Simulation summary

optB88-vdW//rev-vdW-DF2 gives the reaction SiH3Cl* → SiH3* + Cl* on Si-terminated C54-TiSi2(111) precovered with 15.4 F per nm² (1.36 nm² cell) (remark: the same calculation in rev-vdW-DF2 missed its lab check on clean surfaces' barriers; the surface itself rearranges; the layer rearranges into a lower form than its reference; the layer has a lower arrangement that the search missed; the barrier may be too high, as the path starts above the reactants' lowest state; counts from the reactant's rearranged layer; the top may be too high, as its layer is in a higher form than the reactant's; may include a further rebuilding of the surface) an activation barrier from the adsorbed reactant of 1.90 eV.

rev-vdW-DF2 gives the reaction SiI3N(CH3)2* → SiI2N(CH3)2* + I* on Si-terminated HfSi(210) (axes b < c < a) (remark: this method missed its lab check; an adsorbate has partly split; it probably has a faster way to split; further bonds break past the saddle) an activation barrier from the adsorbed reactant of 0.13 eV.

RPBE//rev-vdW-DF2 predicts that the reaction SiHBr2* → SiHBr* + Br* on Mo/Si-terminated tetragonal MoSi2(110) (remark: the saddle has no imaginary mode on a rigid slab; the saddle is mainly another motion than the bond's breaking) has an activation barrier from the adsorbed reactant of 0.26 eV.

rev-vdW-DF2 predicts that the reaction Ir(CH2CHCHCH2)(Cp)* → Ir(CH2CHCHCH2)* + (Cp)* on Ir(211) precovered with 5.5 H per nm² (in-plane cell area 1.82 nm²) (remark: this method missed its lab check on clean surfaces' barriers; the barrier may be far too high, as the path may not begin at the reactant's lowest pose; DFT didn't follow the whole path) has an activation barrier from the adsorbed reactant of 1.52 eV and an energy of the transition state relative to the gas-phase reactant of -1.80 eV.

rev-vdW-DF2 gives the reaction Al(CH3)BrCl* → AlBrCl* + CH3* on Al-terminated D0₂₃-ZrAl3(110) (remark: this method missed its lab check) an activation barrier from the adsorbed reactant of 0.32 eV and an energy of the transition state relative to the gas-phase reactant of -1.67 eV.

rev-vdW-DF2 gives the reaction Rh(EtCp)(chd)* → Rh(EtCp)* + chd* on Rh(111) precovered with 10.2 H per nm² (1.57 nm² cell, chd: 1,3-cyclohexadiene) (remark: this method missed its lab check on clean surfaces' barriers; DFT didn't follow the whole path) an activation barrier from the adsorbed reactant of 2.23 eV and an energy of the transition state relative to the gas-phase reactant of 0.95 eV.

RPBE//rev-vdW-DF2 gives Hf(NH3)I3(ads) → HfI3(ads) + NH3(ads) on mixed-terminated (Hf/N) HfN(100) an activation barrier from the adsorbed reactant of 0.71 eV.

optB88-vdW//rev-vdW-DF2 predicts that loss of SiH3 from adsorbed SiH3CH3, giving CH3* and SiH3*, on Si-terminated Mo3Si(110) already carrying 3.7 N(CH3)2 per nm² (in-plane cell area 1.35 nm²) (remark: the same calculation in rev-vdW-DF2 missed its lab check on clean surfaces' barriers; the layer rearranges into a higher form than its reference, and a lower one may exist; the search may have missed a lower arrangement of the layer) has an activation barrier from the adsorbed reactant of 1.36 eV, a reverse activation barrier from the separately adsorbed products of 0.57 eV, an energy of the transition state relative to the gas-phase reactant of 0.28 eV and an energy of the transition state less that on the clean surface, both relative to the gas of 0.62 eV.

optB88-vdW//rev-vdW-DF2 gives the reaction CH3OH* → CH2OH* + H* on Ru(0001) precovered with 2.9 TMM per nm² (1.02 nm² cell, tmm: trimethylenemethane) (remark: the same calculation in rev-vdW-DF2 missed its lab check on clean surfaces' barriers) an activation barrier from the adsorbed reactant of 0.98 eV, a reverse activation barrier from the separately adsorbed products of 0.59 eV and an energy of the transition state relative to the gas-phase reactant of 0.65 eV.

optB88-vdW//rev-vdW-DF2 gives Ru(CO)2(ads) → Ru(CO)(ads) + CO(ads) on mixed-terminated (Al/Ru) RuAl(110) (remark: the same calculation in rev-vdW-DF2 missed its lab check) an activation barrier from the adsorbed reactant of 0.30 eV.

r2SCAN+rVV10//rev-vdW-DF2 predicts that SiH3CH2CHCH2(ads) → CH2CHCH2(ads) + SiH3(ads) on mixed-terminated (Co/Si) CoSi2(110) (remark: the same calculation in rev-vdW-DF2 missed its lab check; the path may rise further; it probably has a faster way to split; only an estimate, as no saddle converged) has an activation barrier from the adsorbed reactant of 0.89 eV and an energy of the transition state relative to the gas-phase reactant of -0.65 eV.

rev-vdW-DF2 predicts that dissociation of adsorbed Si(CH3)2(CHCH2) into adsorbed Si(CH3)(CHCH2) and CH3 on Al/Cu-terminated η2-CuAl(001) (axis setting b < c < a) (remark: this method missed its lab check; the saddle has no imaginary mode on a rigid slab; the surface itself rearranges) has an activation barrier from the adsorbed reactant of 1.15 eV.

rev-vdW-DF2 gives COOH* dissociating to CO2* + H* on Al/Cu-terminated θ-CuAl2(101) (remark: this method missed its lab check) an activation barrier from the adsorbed reactant of 0.88 eV.

r2SCAN+rVV10//rev-vdW-DF2 gives cyclo[CH(SiCl3)CHCHCHCH]* + * → cyclo[CH(SiCl2)CHCHCHCH]* + Cl* on Ti5Si3(0001) (Si/Ti-terminated) (remark: the same calculation in rev-vdW-DF2 missed its lab check; run without spin, with rev-vdW-DF2's change with spin added; the program warned about an electronic state) an activation barrier from the adsorbed reactant of 0.58 eV and an energy of the transition state relative to the gas-phase reactant of -1.81 eV.

r2SCAN+rVV10//rev-vdW-DF2 gives the reaction N2O* → NO* + N* on Mo(110) precovered with 1.7 C6H6 per nm² (1.75 nm² cell) (remark: the same calculation in rev-vdW-DF2 missed its lab check on clean surfaces' barriers; an adsorbed state may be short-lived; it may split as it lands; the barrier may be too high, as the path starts above the reactants' lowest state; the layer rearranges into a higher form than its reference, and a lower one may exist; a lower path, on which other bonds change too, may exist) an activation barrier from the adsorbed reactant of 0.85 eV.

r2SCAN+rVV10//rev-vdW-DF2 predicts that the reaction Pt(CH3)3(Cp)* → Pt(CH3)2(Cp)* + CH3* on Si-terminated PtSi(011) (axes b < a < c) precovered with 3.8 N(CH3)2 per nm² (in-plane cell area 1.58 nm²) (remark: the same calculation in rev-vdW-DF2 missed its lab check on clean surfaces' barriers) has an activation barrier from the adsorbed reactant of 0.91 eV and an energy of the transition state relative to the gas-phase reactant of 0.31 eV.

optB88-vdW//rev-vdW-DF2 predicts that the surface reaction Ta(CH3O)5(NH)* → Ta(CH3O)5* + NH* on the N termination of ε-phase TaN(10-11) (remark: the same calculation in rev-vdW-DF2 missed its lab check; a much lower path may exist) has an activation barrier from the adsorbed reactant of 1.85 eV.

optB88-vdW//rev-vdW-DF2 predicts that the reaction AlH(Cp)* → Al(Cp)* + H* on Al-terminated Ni2Al3(10-11) (remark: the same calculation in rev-vdW-DF2 missed its lab check) has an activation barrier from the adsorbed reactant of 0.24 eV.

RPBE//rev-vdW-DF2 predicts that the reaction Al(C2H5)2(EtCp)* → Al(C2H5)2* + (EtCp)* on Al/Co-terminated CoAl(110) (remark: an adsorbate's ring lies on the surface, and has nearly left its metal; may include the slab's own magnetism) has an activation barrier from the adsorbed reactant of 0.19 eV.

r2SCAN+rVV10//rev-vdW-DF2 predicts that the elementary step SiFCH3* → CH3* + SiF* over silicon-terminated ZrSi2(021) indexed with c < a < b (remark: the same calculation in rev-vdW-DF2 missed its lab check) has an activation barrier from the adsorbed reactant of 1.42 eV.

rev-vdW-DF2 predicts that the reaction Ni(CH2CHCH2)2* → Ni(CH2CHCH2)* + CH2CHCH2* on Ni-terminated δ-Ni2Si(100) (axes b < a < c) precovered with 2.9 N(CH3)2 per nm² (in-plane cell area 1.05 nm²) (remark: this method missed its lab check on clean surfaces' barriers; the layer rearranges into a higher form than its reference, and a lower one may exist; an adsorbed state may be short-lived; DFT didn't follow the whole path) has an activation barrier from the adsorbed reactant of 0.32 eV.

optB88-vdW//rev-vdW-DF2 predicts that the dissociation of adsorbed TiF4 into adsorbed TiF3 and adsorbed F on the Al-terminated (110) surface of Al3Ti precovered with 15.0 F per nm² (in-plane cell area 1.4 nm²) (remark: the same calculation in rev-vdW-DF2 missed its lab check on clean surfaces' barriers; the surface itself rearranges; an adsorbed state may be short-lived; the layer has a lower arrangement that the search missed; the layer rearranges into a higher form than its reference, and a lower one may exist; may include a further rebuilding of the surface; a lower path, on which other bonds change too, may exist; only an estimate, as no saddle converged) has an activation barrier from the adsorbed reactant of 2.35 eV.

optB88-vdW//rev-vdW-DF2 predicts that the reaction (EtCp)* → cyclo[C(CHCH3)CHCHCHCH]* + H* on Al-terminated NiAl(100) (remark: the same calculation in rev-vdW-DF2 missed its lab check) has an activation barrier from the adsorbed reactant of 0.79 eV.

RPBE//rev-vdW-DF2 predicts that the reaction Ni(iPr-dad)* → Ni* + iPr-dad* on Ni/Si-terminated NiSi(010) (axes b < a < c) (iPr-dad: 1,4-diisopropyl-1,4-diazabutadiene) (remark: the surface itself rearranges; may include a sideways shift of the top layer, which this method favours) has an activation barrier from the adsorbed reactant of 0.54 eV.